First-principles data

When the (100) FrH₂Na surface (space group P4/nmm) (thickness t = 13.5 Å) is calculated with r2SCAN, the conduction band minimum below the vacuum level is 0.7 eV.
When the (11-20) Br₆CaCsIn surface (space group P312) (thickness t = 10.8 Å) is calculated with PBEsol, the conduction band minimum below the vacuum level is 4.2 eV.
We ran r2SCAN+SOC on the (11-20) surface of CsIF6 (space group R-3) (8.1 Å film) and found that its conduction band minimum below the vacuum level is 3.3 eV.
We ran HSEsol on a (010) film of BaZnP (about 12 Å thick (on the ordered crystal's own axes), with Cd for the outermost Zn) and found that its conduction band minimum below the vacuum level is 2.6 eV.
When the (110) CdSSeZn surface (space group Pmn2₁) (thickness t = 14.0 Å) is calculated with r2SCAN, the conduction band minimum below the vacuum level is 4.1 eV.
We ran PBEsol on a freestanding sheet of CeH₂O₆P₂ (space group P-3m1) (thickness of 3 layers) and found that its conduction band minimum below the vacuum level is 5.0 eV.
We ran PBEsol on the (010) Al₂Ga₃P₄Sb surface (space group Cm) (thickness t = 3.9 Å) and found that its conduction band minimum below the vacuum level is 3.8 eV.
When a sheet of Hf2SnS6 (space group P-31m) (2 layers) is calculated with rVV10, the conduction band minimum below the vacuum level is 6.1 eV.